Formula, System, Functional, Remark, Result
isolated neutral Mn–Ag atom pair, "energies in the center-of-mass system, classical scattering by the repulsive branch of the lowest state identified", scalar-relativistic PBE0, not checked against measurements, cross section for momentum transfer at an energy of 100 eV 4.12 Å²; cross section for momentum transfer at an energy of 300 eV 2.51 Å²; cross section for momentum transfer at an energy of 1000 eV 1.39 Å²; cross section for momentum transfer at an energy of 3000 eV 0.743 Å²
gas-phase dissociation AlH2(SMe) → AlH2 + SMe, -, PBE0-D3(BJ)//ωB97X-D3(BJ), not checked against measurements, ΔE_diss(0 K) 3.76 eV